crystal  symmetry  system  functional  remark  result
Ag2GaBO4  I-4  -  Boltzmann equation in r2SCAN  -  fractional contribution of intermode tunnelling to κ_ph at T = 300 K from the phonon Boltzmann equation in r2SCAN 19.92 %; maximum-to-minimum directional phonon thermal conductivity ratio at 300 K from the r²SCAN functional 1.31; κ_lat along the lowest-conductivity axis (T = 300 K, r²SCAN) 1.22 W m-1 K-1; r2SCAN average phonon linewidth-to-frequency ratio at 300 K 5.0 %; directionally averaged lattice thermal conductivity κ_L at 300 K from the r2SCAN phonon BTE 1.47 W m-1 K-1
CoGa  P21  -  r2SCAN  the magnetic order is undecided  magnetic moment per atom 0.0 Bohr magnetons per atom
Li2MgF4  P4122  temperature: 300  r2SCAN+rVV10  -  LTC in the direction of easiest heat flow at 300 K from the phonon Boltzmann equation at the r2SCAN level 5.66 W m-1 K-1; r2SCAN-BTE orientationally averaged lattice thermal conductivity at 300 K in the isotopically pure limit 5.31 W m-1 K-1; four-phonon contribution to the total scattering rate of heat-carrying phonons at 300 K (BTE, r2SCAN) 7.3 %; phonon MFP at 50% of cumulative κ_L at 300 K from the Boltzmann transport equation with r2SCAN 27.4 nm; lattice thermal conductivity κ_a at 300 K from r2SCAN BTE calculations 5.11 W m-1 K-1; lattice thermal conductivity along the b axis at 300 K (BTE, r2SCAN) 5.11 W m-1 K-1
CdAsP  Pna21  temperature: 300  r2SCAN  -  κ_L along c at 300 K (r2SCAN-BTE) 7.48 W m-1 K-1